Calculated properties

Mn2N (dimanganese nitride) (P4_2/mnm); r2SCAN; ε1 at 633 nm 6.6; ε″(633 nm) 18
FeMnLaC2 (I-4m2); r2SCAN; ε1 at 633 nm -1.6; ε″(633 nm) 18
Sr2Zn3Ga (Fmmm); r2SCAN; ε1 at 633 nm -13; ε″(633 nm) 7.3
PtRh2Ni (P4/mmm); r2SCAN; ε1 at 633 nm -27; ε″(633 nm) 28
Ti2CAs (P6_3/mmc); r2SCAN; ε1 at 633 nm 3.8; ε″(633 nm) 17
Bi2AuRh (P-3m1); r2SCAN; ε1 at 633 nm -8.4; ε″(633 nm) 26
AlCu3Sr4 (Pmm2); r2SCAN; ε1 at 633 nm -6.2; ε″(633 nm) 9.5
RuCaSb (P4/nmm); r2SCAN; ε1 at 633 nm 5.2; ε″(633 nm) 12
Sr3Au9Sn2 (Immm); r2SCAN; ε1 at 633 nm -13; ε″(633 nm) 17
Al3Sm2Ge4 (Cmce); r2SCAN; ε1 at 633 nm 1.4; ε″(633 nm) 35
CuZn5 (Cm); r2SCAN; ε1 at 633 nm -2.3; ε″(633 nm) 43
UOBr (R-3m); r2SCAN+rVV10; ε1 at 633 nm 3.4; ε″(633 nm) 4.6
TiNb2Ge (Cmcm); r2SCAN; ε1 at 633 nm -3.9; ε″(633 nm) 22
Mg2BaGe (P4/nmm); r2SCAN; ε1 at 633 nm 6.1; ε″(633 nm) 23
Zr6NbIn5 (Cmmm); r2SCAN; ε1 at 633 nm 3.6; ε″(633 nm) 22
Sr2NiCu3Ge4 (P-4m2); r2SCAN; ε1 at 633 nm -8.3; ε″(633 nm) 9.0
Pt5Pd (P4/mmm); r2SCAN; ε1 at 633 nm -25; ε″(633 nm) 22
GaPd4Sc (C2/m); r2SCAN; ε1 at 633 nm -0.94; ε″(633 nm) 19
CaMgGe2 (Pnma); r2SCAN; ε1 at 633 nm 10; ε″(633 nm) 13
PtY8Te4S3 (R-3m); r2SCAN+rVV10; ε1 at 633 nm 0.28; ε″(633 nm) 8.3
RhCoTa4 (P4/mcc); r2SCAN; ε1 at 633 nm -3.7; ε″(633 nm) 28
AlMo3B4 (Pmmm); r2SCAN; ε1 at 633 nm 8.9; ε″(633 nm) 27
Sr3Ni2Ga3 (Cmcm); r2SCAN; ε1 at 633 nm -5.0; ε″(633 nm) 12
Sr2Au4InAl3 (P-4m2); r2SCAN; ε1 at 633 nm -12; ε″(633 nm) 19